Simulation summary

| Compound | System | Functional | Remark | Result |
|---|---|---|---|---|
| amorphous Ga-Zn-O with Ga:Zn = 2:1 | mean spectrum of 8 random O atoms, defect-free, quenched sample 4, 1 eV broadening, energy scale calibrated to ZnO's measured peak | LAK with a full core hole on r2SCAN geometries | such values missed their lab check; a learned potential made the glass | onset of the O K-edge absorption (where the cross-section reaches 0.25 Mb) 532.50 eV; centroid of the O K-edge absorption (over 528 to 548 eV) 538.69 eV; peak energy of the O K-edge absorption (the only peak) 534.5 eV |
| amorphous In-Zn oxide (In:Zn = 5:1) | O atom (neighbours In at 2.11 Å (which has 5 O), In at 2.14 Å (5 O), In at 2.20 Å (5 O); 3.22 Å from the defect) at an O vacancy (charge +2; the missing O was bonded to 3 In; nearest metals In at 2.3 Å, In at 2.5 Å, In at 3.0 Å, In at 3.6 Å and In at 3.7 Å), 1 eV broadening, energy scale calibrated to ZnO's measured peak | r2SCAN with half a core hole | such values missed their lab check; a learned potential made the glass; includes a lasting rearrangement of the glass | onset of the O K-edge absorption (where the cross-section reaches 0.25 Mb) 530.75 eV; centroid of the O K-edge absorption (over 528 to 548 eV) 538.07 eV; peak energy of the O K-edge absorption (1st of 5 peaks) 531.9 eV; peak energy of the O K-edge absorption (2nd of 5 peaks) 533.4 eV; peak energy of the O K-edge absorption (3rd of 5 peaks) 535.2 eV; peak energy of the O K-edge absorption (4th of 5 peaks) 536.8 eV |
| amorphous In-Zn-O with In:Zn = 2:1 | O atom (neighbours In at 2.10 Å (which has 5 O), In at 2.15 Å (3 O), In at 2.20 Å (6 O); 3.15 Å from the defect) at an O vacancy (charge 0; the missing O was bonded to 3 In; nearest metals In at 1.6 Å, In at 2.0 Å, In at 2.4 Å, Zn at 3.1 Å and In at 3.5 Å), 1 eV broadening, energy scale calibrated to ZnO's measured peak | LAK with a full core hole on r2SCAN geometries | such values missed their lab check; a learned potential made the glass | onset of the O K-edge absorption (where the cross-section reaches 0.25 Mb) 530.87 eV; centroid of the O K-edge absorption (over 528 to 548 eV) 537.95 eV; peak energy of the O K-edge absorption (1st of 4 peaks) 532.5 eV; peak energy of the O K-edge absorption (2nd of 4 peaks) 535.0 eV; peak energy of the O K-edge absorption (3rd of 4 peaks) 537.2 eV; peak energy of the O K-edge absorption (4th of 4 peaks) 542.4 eV |
| amorphous phase of In-Ga-Zn-O with 2:1:1 cation stoichiometry | O atom (of a hydroxyl; neighbours Ga at 1.98 Å (which has 5 O), In at 2.32 Å (5 O), In at 2.34 Å (5 O); H at 0.986 Å; 0.99 Å from the defect) at interstitial H (charge +1; as a hydroxyl; nearest metals Ga at 2.4 Å, In at 2.7 Å, In at 2.8 Å, Ga at 2.9 Å and Zn at 3.0 Å), 1 eV broadening, energy scale calibrated to ZnO's measured peak | r2SCAN with a full core hole | such values missed their lab check; a learned potential made the glass | onset of the O K-edge absorption (where the cross-section reaches 0.25 Mb) 533.49 eV; centroid of the O K-edge absorption (over 528 to 548 eV) 539.50 eV; peak energy of the O K-edge absorption (1st of 4 peaks) 534.8 eV; peak energy of the O K-edge absorption (2nd of 4 peaks) 536.7 eV; peak energy of the O K-edge absorption (3rd of 4 peaks) 540.1 eV; peak energy of the O K-edge absorption (4th of 4 peaks) 546.6 eV |
| amorphous phase of In-Ga-Zn-O with 1:3:6 cation stoichiometry | O atom (neighbours Ga at 1.86 Å (which has 4 O), Ga at 1.90 Å (4 O), Zn at 2.05 Å (4 O), Zn at 2.10 Å (4 O)), defect-free, quenched sample 8, 1 eV broadening, energy scale calibrated to ZnO's measured peak | LAK with a full core hole on r2SCAN geometries | such values missed their lab check; a learned potential made the glass | onset of the O K-edge absorption (where the cross-section reaches 0.25 Mb) 533.45 eV; centroid of the O K-edge absorption (over 528 to 548 eV) 538.52 eV; peak energy of the O K-edge absorption (1st of 3 peaks) 535.4 eV; peak energy of the O K-edge absorption (2nd of 3 peaks) 537.7 eV; peak energy of the O K-edge absorption (3rd of 3 peaks) 546.5 eV |
| amorphous Ga-Zn oxide (Ga:Zn = 1:1) | O atom (neighbours Ga at 1.86 Å (which has 4 O), Ga at 1.86 Å (5 O), Zn at 2.21 Å (4 O), Zn at 2.27 Å (5 O); 2.61 Å from the defect) at an O vacancy (charge +2; the missing O was bonded to 2 Ga and 1 Zn; nearest metals Zn at 1.5 Å, Ga at 2.1 Å, Ga at 2.9 Å, Zn at 3.1 Å and Ga at 3.3 Å), 1 eV broadening, energy scale calibrated to ZnO's measured peak | LAK with a full core hole on r2SCAN geometries | such values missed their lab check; a learned potential made the glass; includes a lasting rearrangement of the glass | onset of the O K-edge absorption (where the cross-section reaches 0.25 Mb) 532.21 eV; centroid of the O K-edge absorption (over 528 to 548 eV) 538.58 eV; peak energy of the O K-edge absorption (1st of 4 peaks) 535.1 eV; peak energy of the O K-edge absorption (2nd of 4 peaks) 538.1 eV; peak energy of the O K-edge absorption (3rd of 4 peaks) 540.4 eV; peak energy of the O K-edge absorption (4th of 4 peaks) 543.9 eV |
| a-InGaZnO$_4$ (cooling rate 3 K/ps) | O atom (neighbours Ga at 1.87 Å (which has 4 O), Zn at 1.99 Å (5 O), In at 2.22 Å (6 O), In at 2.29 Å (6 O)), defect-free, quenched sample 8, 1 eV broadening, energy scale calibrated to ZnO's measured peak | LAK with a full core hole on r2SCAN geometries | such values missed their lab check; a learned potential made the glass | onset of the O K-edge absorption (where the cross-section reaches 0.25 Mb) 532.53 eV; centroid of the O K-edge absorption (over 528 to 548 eV) 538.62 eV; peak energy of the O K-edge absorption (1st of 4 peaks) 534.5 eV; peak energy of the O K-edge absorption (2nd of 4 peaks) 537.0 eV; peak energy of the O K-edge absorption (3rd of 4 peaks) 540.6 eV; peak energy of the O K-edge absorption (4th of 4 peaks) 547.0 eV |
| amorphous In-Zn oxide (In:Zn = 1:5) | O atom (neighbours Zn at 2.02 Å (which has 4 O), Zn at 2.03 Å (4 O), Zn at 2.11 Å (4 O), In at 2.23 Å (5 O)), defect-free, quenched sample 3, 1 eV broadening, energy scale calibrated to ZnO's measured peak | r2SCAN with half a core hole | such values missed their lab check; a learned potential made the glass | onset of the O K-edge absorption (where the cross-section reaches 0.25 Mb) 531.34 eV; centroid of the O K-edge absorption (over 528 to 548 eV) 538.40 eV; peak energy of the O K-edge absorption (1st of 3 peaks) 534.3 eV; peak energy of the O K-edge absorption (2nd of 3 peaks) 538.2 eV; peak energy of the O K-edge absorption (3rd of 3 peaks) 546.1 eV |
| amorphous In-Ga oxide (In:Ga = 2:1) | O atom (neighbours Ga at 1.92 Å (which has 5 O), In at 2.09 Å (5 O), In at 2.18 Å (6 O)), defect-free, quenched sample 4, 1 eV broadening, energy scale calibrated to ZnO's measured peak | r2SCAN with half a core hole | such values missed their lab check; a learned potential made the glass | onset of the O K-edge absorption (where the cross-section reaches 0.25 Mb) 531.31 eV; centroid of the O K-edge absorption (over 528 to 548 eV) 538.53 eV; peak energy of the O K-edge absorption (1st of 2 peaks) 535.0 eV; peak energy of the O K-edge absorption (2nd of 2 peaks) 538.8 eV |
| amorphous phase of In-Ga-Zn-O with 2:1:2 cation stoichiometry | O atom (neighbours Ga at 1.82 Å (which has 4 O), Zn at 2.01 Å (4 O), In at 2.28 Å (5 O), In at 2.46 Å (6 O); 3.28 Å from the defect) at an O vacancy (charge +2; the missing O was bonded to 3 In; nearest metals In at 2.3 Å, In at 2.4 Å, In at 2.5 Å, Zn at 3.2 Å and In at 3.4 Å), 1 eV broadening, energy scale calibrated to ZnO's measured peak | r2SCAN with half a core hole | such values missed their lab check; a learned potential made the glass; includes a lasting rearrangement of the glass | onset of the O K-edge absorption (where the cross-section reaches 0.25 Mb) 532.02 eV; centroid of the O K-edge absorption (over 528 to 548 eV) 538.57 eV; peak energy of the O K-edge absorption (1st of 2 peaks) 534.9 eV; peak energy of the O K-edge absorption (2nd of 2 peaks) 538.5 eV |
| amorphous In-Ga oxide (In:Ga = 1:2) | O atom (neighbours Ga at 1.88 Å (which has 4 O), Ga at 1.93 Å (4 O), In at 2.12 Å (6 O); 2.1 Å from the defect) at an O vacancy (charge +2; the missing O was bonded to 3 In and 1 Ga; nearest metals Ga at 2.3 Å, In at 2.3 Å, In at 2.4 Å, In at 2.7 Å and Ga at 2.9 Å), 1 eV broadening, energy scale calibrated to ZnO's measured peak | r2SCAN with half a core hole | such values missed their lab check; a learned potential made the glass | onset of the O K-edge absorption (where the cross-section reaches 0.25 Mb) 532.39 eV; centroid of the O K-edge absorption (over 528 to 548 eV) 538.88 eV; peak energy of the O K-edge absorption (1st of 2 peaks) 534.8 eV; peak energy of the O K-edge absorption (2nd of 2 peaks) 538.8 eV |
| amorphous phase of In-Ga-Zn-O with 2:1:3 cation stoichiometry | O atom (neighbours Zn at 1.98 Å (which has 4 O), In at 2.15 Å (5 O), In at 2.20 Å (5 O), In at 2.27 Å (6 O)), defect-free, quenched sample 5, 1 eV broadening, energy scale calibrated to ZnO's measured peak | r2SCAN with half a core hole | such values missed their lab check; a learned potential made the glass | onset of the O K-edge absorption (where the cross-section reaches 0.25 Mb) 531.54 eV; centroid of the O K-edge absorption (over 528 to 548 eV) 538.59 eV; peak energy of the O K-edge absorption (1st of 5 peaks) 533.5 eV; peak energy of the O K-edge absorption (2nd of 5 peaks) 538.2 eV; peak energy of the O K-edge absorption (3rd of 5 peaks) 540.7 eV; peak energy of the O K-edge absorption (4th of 5 peaks) 543.4 eV |
| amorphous phase of In-Ga-Zn-O with 3:1:1 cation stoichiometry | O atom (neighbours In at 2.09 Å (which has 5 O), In at 2.14 Å (6 O), In at 2.18 Å (6 O), In at 2.31 Å (6 O)), defect-free, quenched sample 7, 1 eV broadening, energy scale calibrated to ZnO's measured peak | r2SCAN with half a core hole | such values missed their lab check; a learned potential made the glass | onset of the O K-edge absorption (where the cross-section reaches 0.25 Mb) 531.66 eV; centroid of the O K-edge absorption (over 528 to 548 eV) 538.33 eV; peak energy of the O K-edge absorption (1st of 2 peaks) 534.0 eV; peak energy of the O K-edge absorption (2nd of 2 peaks) 539.4 eV |
| amorphous In-Zn oxide (In:Zn = 1:3) | O atom (neighbours Zn at 2.09 Å (which has 4 O), In at 2.17 Å (6 O), In at 2.26 Å (6 O), In at 2.27 Å (6 O), Zn at 2.34 Å (4 O)), defect-free, quenched sample 7, rearranged to a lower form, 1 eV broadening, energy scale calibrated to ZnO's measured peak | r2SCAN with half a core hole | such values missed their lab check; a learned potential made the glass | onset of the O K-edge absorption (where the cross-section reaches 0.25 Mb) 531.40 eV; centroid of the O K-edge absorption (over 528 to 548 eV) 538.35 eV; peak energy of the O K-edge absorption (1st of 3 peaks) 533.1 eV; peak energy of the O K-edge absorption (2nd of 3 peaks) 537.6 eV; peak energy of the O K-edge absorption (3rd of 3 peaks) 547.2 eV |
| amorphous In-Ga-O with In:Ga = 1:5 | O atom (neighbours Ga at 1.85 Å (which has 4 O), Ga at 1.87 Å (4 O), In at 2.19 Å (6 O)), defect-free, quenched sample 5, 1 eV broadening, energy scale calibrated to ZnO's measured peak | r2SCAN with a full core hole | such values missed their lab check; a learned potential made the glass | onset of the O K-edge absorption (where the cross-section reaches 0.25 Mb) 532.65 eV; centroid of the O K-edge absorption (over 528 to 548 eV) 538.27 eV; peak energy of the O K-edge absorption (1st of 3 peaks) 534.3 eV; peak energy of the O K-edge absorption (2nd of 3 peaks) 537.6 eV; peak energy of the O K-edge absorption (3rd of 3 peaks) 544.5 eV |
| amorphous Ga-Zn-O with Ga:Zn = 5:1 | O atom (neighbours Ga at 1.82 Å (which has 4 O), Ga at 1.86 Å (3 O), Zn at 1.95 Å (3 O); 2.93 Å from the defect) at an O vacancy (charge 0; the missing O was bonded to 3 Ga; nearest metals Ga at 1.4 Å, Ga at 1.6 Å, Ga at 2.6 Å, Ga at 3.3 Å and Ga at 3.3 Å), 1 eV broadening, energy scale calibrated to ZnO's measured peak | LAK with a full core hole on r2SCAN geometries | such values missed their lab check; a learned potential made the glass; includes a lasting rearrangement of the glass | onset of the O K-edge absorption (where the cross-section reaches 0.25 Mb) 532.65 eV; centroid of the O K-edge absorption (over 528 to 548 eV) 538.76 eV; peak energy of the O K-edge absorption (1st of 3 peaks) 534.3 eV; peak energy of the O K-edge absorption (2nd of 3 peaks) 536.9 eV; peak energy of the O K-edge absorption (3rd of 3 peaks) 541.6 eV |